At the TASK level, the arsenic vacancy near the interface between Al2O3 and Ga-terminated GaAs(001) (interface 1 (cation-terminated upper (001) face of GaAs under Al2O3), 1.7 Å into GaAs) (remark: one site in one model; a metastable level in HSE06; the defect moves or rebonds away from this site; includes a wider rearrangement of the stack; the same calculation in HSE06 missed its lab check) shows a transition level above valence band of GaAs (-1/-2) of 1.24 eV.